We ran TPSS on LaYAgAl in P4mm and found that its mean density of states in a window of roughly ±0.2 eV centred on EF is 0.741 states/eV per atom and its average electron speed at the Fermi level is 3.040 10⁵ m/s.
When C₄MoSiV₂ in P3m1 (under biaxial strain of -1.5% in the (0001) plane, other dimensions fixed) is calculated with r2SCAN, the mean density of states in a window of roughly ±0.2 eV centred on EF is 0.455 states/eV per atom, the E_strain is 7.660 meV per atom and the average in-plane stress (σxx + σyy)/2 (tensile > 0) is -7.417 GPa.
When Ti2FeIr2PdAl2 in P-4m2 (+2% biaxial strain in the (001) plane, other dimensions held) is calculated with PBEsol, the mean density of states in a window of roughly ±0.2 eV centred on EF is 0.503 states/eV per atom, the spin polarization near EF is 36.90 %, the highest spin moment of any atom is 0.850 Bohr magnetons, the E_strain is 14.87 meV per atom and the average in-plane stress (σxx + σyy)/2 (tensile > 0) is 8.067 GPa.
We ran HSE06 on hafnium indium carbide in R3̄m and found that its mean density of states in a window of roughly ±0.2 eV centred on EF is 0.205 states/eV per atom and its average electron speed at the Fermi level is 7.718 10⁵ m/s.